YLuCo4Ge4 (space group Cmmm)
functional: MS-PBEl
N(E) within ~0.4 eV of EF: 0.516 states/eV per atom

Ti3Pt2Au (space group P4/mmm), lattice fixed to that of Sc3Pt2Au
functional: revTPSS
net magnetic moment μ: 0.39 μB per atom

Pd3Rh (space group Pm-3m), lattice fixed to that of Pd3Ag
functional: LDA+SOC
calculated bandgap: 0.00 eV

Cs2PbCl2Br2 (space group I4/mmm)
functional: PBEsol
min. optical phonon freq. at Γ (imag. as negative): 18.34 1/cm
mean high-frequency relative permittivity: 3.462
directionally averaged long-wavelength refractive index: 1.861